{"compound": "one Sc atom on free-standing monolayer 1T-TiS2 with one S vacancy in the upper face", "method": "RPBE on r2SCAN+rVV10 geometries", "remark": "not checked against measurements; a trap on the path costs more to leave", "penetration barrier from above, relative to the landing site [eV]": 1.17, "permeation barrier through the sheet from the lower side, relative to the adsorption site where the atom lands [eV]": 1.44}
{"compound": "reaction Rh(EtCp)(cod)* → Rh(cyclo[CCH2CH2CHCHCH2CH2CH])(EtCp)* + H* on Rh(211) precovered with 11.2 H per nm²", "system": "1.78 nm² cell, cod: 1,5-cyclooctadiene", "method": "harmonic transition-state theory on optB88-vdW//rev-vdW-DF2", "remark": "the same calculation in rev-vdW-DF2 missed its lab check on clean surfaces' barriers; an adsorbate's ring lies on the surface, and has nearly left its metal; the barrier may be too high, as the path starts above the reactants' lowest state; may be too fast, as any rise to the separated fragments isn't counted", "log10 of the rate constant of the forward reaction in s⁻¹ at 200 °C": 4.2, "log10 of the rate constant of the forward reaction in s⁻¹ at 300 °C": 5.7, "log10 of the rate constant of the forward reaction in s⁻¹ at 400 °C": 6.8}
{"compound": "amorphous oxide with a metal composition of In:Ga:Zn = 4:1:1", "system": "Ga atom (bonded to 5 O at 1.87 to 2.07 Å), defect-free, melt-quenched sample 6", "method": "LAK on r2SCAN geometries", "remark": "such values missed their lab check; a learned potential made the glass", "⁷¹Ga quadrupolar coupling constant C_Q [MHz]": -17.9}
{"compound": "HZO (HfZrO₄)", "space_group": "Pc", "system": "point defect Oᵢ, M_tot = 0 μ_B at q = +2, M_tot = 1 μ_B at q = +1, metastable state at q = +2", "method": "HISS", "remark": "one charge is never the lowest (negative U); the host itself traps this carrier about as well; this method missed its lab check", "(2+/+) defect level above the top of the valence band [eV]": 0.87, "(2+/+) defect level below the bottom of the conduction band [eV]": 5.63}
{"compound": "InGaZnO4", "space_group": "P2/m", "system": "Sn on In's site next to W on In's site, with its cations ordered, on the In site with 6 O neighbours at a mean 2.19 Å and the In site with 6 O neighbours at a mean 2.19 Å, net spin 1 μB at charge +3 and 2 μB at charge +2, in a metastable form at charge +2", "method": "DD-r2SCAN", "remark": "the pair isn't bound at some charges; such values missed their lab check", "vertical photoluminescence energy for electron capture at charge +3 [eV]": 0.14, "E_abs for electron photoemission to the conduction band from q = +2 (vertical) [eV]": 2.33, "Eem for hole capture at q = +2 (vertical, if radiative) [eV]": 1.75, "Franck-Condon photoionization energy for hole release from charge +3 [eV]": 3.94}
{"compound": "cubic lanthanum oxide", "system": "point defect As_La, site 8a, first coordination shell 6 × O, average site–O distance 2.45 Å", "method": "DD-RSH-CAM", "remark": "a further charge may be stable", "highest stable charge q [e]": 2, "lowest stable charge state q [e]": 0.00}
{"compound": "Si₀.₅Ge₀.₅(100) with coadsorbed OH (on every dimer Si) and H (on every dimer Ge) in an alternating-side pattern along the row", "system": "etch step (*Ge)2(*GeH)Si(OH) + HBr(g) → (*Ge)(*GeH)SiBr(OH) + *GeH (HBr breaking the Si-Ge back bond), at the silicon atom that originally has one 1.66 Å Si-O bond and 2.39, 2.39 and 2.46 Å Si-Ge bonds, losing the 2.39 Å bond, 1.22 nm² per cell", "method": "transition-state theory on rev-vdW-DF2//r2SCAN+rVV10", "remark": "r2SCAN+rVV10 missed its lab check on barriers; one random arrangement of the alloy", "log₁₀[r(1 Torr, 25 °C)/s⁻¹] for reaction from the gas phase (r per free site)": -2.5, "log₁₀[r(1 Torr, 250 °C)/s⁻¹] for reaction from the gas phase (r per free site)": -0.6, "log₁₀[r(1 Torr, 600 °C)/s⁻¹] for reaction from the gas phase (r per free site)": 0.6, "log₁₀ of the surface reaction rate constant k (s⁻¹) from the adsorbed state at 25 °C": 0.7, "log₁₀ of the surface reaction rate constant k (s⁻¹) from the adsorbed state at 250 °C": 5.8, "log₁₀ of the surface reaction rate constant k (s⁻¹) from the adsorbed state at 600 °C": 8.5}
{"compound": "interstitial H in amorphous Sn-Zn-O with an Sn/Zn atomic ratio of 1/1", "system": "Fermi level at the conduction band edge, relative to ½H₂", "method": "HSE06 (relaxed in HSE06)", "remark": "a learned potential made the glass; not checked against measurements; some of its traps are shallow in r2SCAN, and may ionise in a larger cell", "standard deviation of the formation energy over sites, charge state -1 [eV]": 0.46}
{"compound": "additional silicon atom in the amorphous Ta₃₉Al₁₄N₄₇ matrix", "system": "seeded in the largest open-volume sites and relaxed, site-averaged", "method": "PBEsol on r2SCAN geometries", "remark": "the same calculation in r2SCAN missed its lab check; a learned potential made the glass; some hops end in hardly any well; single hops understate the barrier to diffusion", "smallest single-jump activation barrier [eV]": 1.15, "saddle-point energy of the lowest-barrier hop relative to bulk Si [eV]": 2.51}
{"compound": "4H-SiC", "space_group": "P63mc", "system": "Re on Si's site, 4H polytype, charge 0, spin 1/2, on the hexagonal site of Si, about Cs symmetry, nucleus: Si with 4 C at 1.88 to 1.89 Å, 3.14 Å from the atom with the most spin, mean of 2 alike", "method": "PBEsol on HSE06 geometries", "remark": "a mean over unlike nuclei or directions; the isotropic part lacks core polarization", "²⁹Si Fermi contact term [MHz]": -12.4, "²⁹Si anisotropic HFCC A_aniso (A∥ = A_iso + 2A_aniso) [MHz]": -1.35}
{"compound": "Zr–N bond scission by HF(aq) in the Zr(OH)₃-NHZr(OH)₃ cluster model of an oxidized Zr nitride surface", "system": "3 added explicit waters, c(etchant) = 1 mol/L, via initial addition of the new group to the metal", "method": "ωB97M-V/C-PCM//B3LYP-D4", "remark": "this method missed its lab check; the change with temperature is unreliable; the metal has fewer neighbors than in many solids, so may react far more easily than its film; the metal may hold too few waters; ωB97M-V's barriers on metals are below measured ones; forms with a further bridge, which can be much lower, were left out", "log₁₀(k_TST/s⁻¹) per bond (80 °C, [etchant] = 1 M)": 2.3}
{"compound": "rutile tin dioxide", "system": "point defect N_O, M_tot = 1 μ_B at q = +4, M_tot = 2 μ_B at q = +3, metastable state at q = +3", "method": "HISS", "remark": "it has rearranged away from the named sites; the same atoms are lower as another defect; one charge is never the lowest (negative U); from an extrapolated curve; such barriers missed their lab check, and real ones can be far lower", "classical electron capture barrier at charge +4 from the configuration coordinate diagram [eV]": 0.00, "Marcus activation energy for electron capture by the defect in charge state +4 [eV]": 0.00, "Eb (Marcus), hole capture, q = +3 [eV]": 0.99}
{"compound": "oxo-transfer reaction Co(CH₂CHCH₂)(CO)₂ + N₂O → CoO(CH₂CHCH₂)(CO)₂ + N₂ in the gas phase", "method": "PW6B95-D3(BJ)//ωB97X-D3(BJ)", "remark": "the same calculation in ωB97M-V missed its lab check on transition metals' reaction enthalpies; a species has a lower, rearranged form", "reaction enthalpy ΔHr (298 K) [kJ/mol]": -46.9}
{"compound": "Hf–N bond scission by HCl(aq) in the HfF₃-NHHf(OH)₃ cluster model of an oxidized Hf nitride surface", "system": "via initial addition of the incoming ligand to the metal, 1 M etchant as a preformed complex, 3 added explicit waters", "method": "ωB97M-V/SMD//B3LYP-D4", "remark": "this method missed its lab check; the metal has fewer neighbors than in many solids, so may react far more easily than its film; the metal may hold too few waters; ωB97M-V's barriers on metals are below measured ones; forms with a further bridge, which can be much lower, were left out", "gas-phase ΔEel part of the activation Gibbs energy at 25 °C [kJ/mol]": 66.1, "continuum solvation contribution to ΔG‡ at 25 °C [kJ/mol]": 7.7, "zero-point vibrational energy (ZPVE) contribution to the Gibbs energy of activation at 25 °C [kJ/mol]": -6.3, "thermal enthalpy term ΔH‡_therm of the Gibbs energy of activation at 25 °C [kJ/mol]": 0.5, "activation entropy term −TΔS‡ at 25 °C [kJ/mol]": -1.5}
{"compound": "bromellite (beryllium oxide)", "system": "B_Be-Li_Be, global-minimum configuration found for each charge state", "method": "DFT (r2SCAN)", "remark": "not checked against measurements", "minimum principal component of the elastic dipole tensor for q = 0 (positive = expansive) [eV]": 1.0, "P2 (q = 0), elastic dipole tensor eigenvalue with P1 ≤ P2 ≤ P3 (positive for expansion) [eV]": 2.0, "largest eigenvalue of the defect force-dipole tensor at charge 0 (positive when the defect expands the lattice) [eV]": 4.0}
{"compound": "amorphous In-Zn oxide (In:Zn = 1:5)", "system": "O atom (bonded to 1 In and 2 Zn at 1.90 to 2.15 Å), defect-free, quenched sample 6", "method": "LAK on r2SCAN geometries", "remark": "such values missed their lab check; a learned potential made the glass", "oxygen-17 quadrupolar coupling C_Q [MHz]": 4.16}
{"compound": "gallium nitride (GaN)", "system": "Fe_Ga-In_Ga, M_tot = 5 μ_B at q = 0, M_tot = 4 μ_B at q = -1, metastable state at q = -1", "method": "hybrid DFT (HSE06)", "remark": "such energies were too low in their lab check", "E_abs for electron photoemission to the conduction band from q = -1 (vertical) [eV]": 1.02, "Eem for hole capture at q = -1 (vertical, if radiative) [eV]": 2.20}
{"compound": "amorphous In-Ga oxide (In:Ga = 1:2)", "system": "O atom (bonded to 2 In and 1 Ga; 3.36 Å from the defect) at an O vacancy (charge +2; the missing O was bonded to 2 Ga; nearest metals Ga at 2.2 Å, Ga at 2.7 Å, Ga at 2.9 Å, In at 3.4 Å and In at 3.5 Å)", "method": "DFT (r2SCAN)", "remark": "such values missed their lab check; a learned potential made the glass", "oxygen-17 quadrupolar coupling C_Q [MHz]": 5.27, "quadrupole asymmetry parameter η": 0.36}
{"compound": "theta-alumina", "system": "Hf_Al-Hf_Al, charge +1, spin 1/2, on the Al site with 6 O at a mean 1.93 Å and the Al site with 6 O at a mean 1.93 Å, about Cs symmetry, nucleus: Al with 4 O at 1.74 to 1.78 Å, 3.28 Å from the atom with the most spin, mean of 2 alike", "method": "PBEsol on HSE06 geometries", "remark": "the sign means little, as η is near 1", "²⁷Al CQ [MHz]": 8.19}
{"compound": "Cl on O's site in amorphous In-Ga-Zn oxide (In:Ga:Zn = 1:3:6)", "method": "DFT (r2SCAN)", "remark": "a learned potential made the glass; not checked against measurements; a lower hop is often missed; one hop doesn't show how mobile it is; the sites that gave a value needn't be typical", "SD of the lowest hop barrier over sites, Cl hopping at charge +1 [eV]": 0.87}
{"compound": "a 3-atom Ru cluster on monolayer MoTe2", "system": "unreacted with the surface", "method": "DFT (PBEsol)", "remark": "the same calculation in r2SCAN+rVV10 missed its lab check; rests on an intact structure that is metastable against reacting with the surface; the flat form isn't level", "flat-lying to heaped or upright conversion energy [eV]": -0.06}
{"compound": "third transition state in the aqueous cleavage of the Si-N bond of Si(NH2)3-N(SiH3)2 (a cluster model of silicon nitride) by H2O2 (keeping its O-O bond)", "system": "3 further explicit waters, etchant at 1 mol/L, associative path; at this point: Si-O forms and H transfer", "method": "ωB97M-V/SMD//B3LYP-D4", "Wiberg bond order (WBO) of the silicon–nitrogen bond to the leaving group": 0.65, "partial charge on the central Si from IAO population analysis [e]": 1.69, "intrinsic atomic orbital (IAO) charge of the departing nitrogen [e]": -1.32, "bond order (Wiberg) of the nascent Si–O bond": 0.21}
{"compound": "SiO₂(101)-supported Pd_3 (α-cristobalite phase, 2.4 –OSiMe3 and 2.4 –OH per nm² of surface)", "method": "r2SCAN+rVV10", "remark": "this method missed its lab check; reactions weren't searched for, so a lower one may exist", "ΔE (surface-bond-breaking vs lowest-energy intact configuration) [eV]": -0.61}
{"compound": "amorphous oxide with a metal composition of In:Ga:Zn = 2:1:3", "system": "O atom (neighbours Zn at 1.88 Å (which has 4 O), Zn at 1.90 Å (4 O), In at 2.15 Å (5 O); 3.49 Å from the defect) at an O vacancy holding one H (charge -1; as H on metal; the missing O was bonded to 3 In and 1 Zn; nearest metals In at 2.0 Å, Zn at 2.4 Å, In at 2.4 Å, In at 2.5 Å and Zn at 2.9 Å)", "method": "DFT (r2SCAN)", "remark": "such values missed their lab check; a learned potential made the glass; metals trap two of the electrons, and in HSE06 such forms are almost never as stable as charge +1; includes a lasting rearrangement of the glass", "oxygen-17 quadrupolar coupling C_Q [MHz]": 4.14, "quadrupole asymmetry parameter η": 0.63}